Calculated properties

MS-PBEl gives a two-dimensional (2D) nanosheet of Na2ZrCl6 (R-3, no. 148) (2L) a m_h* (harmonic average over directions) of 5.332 m₀.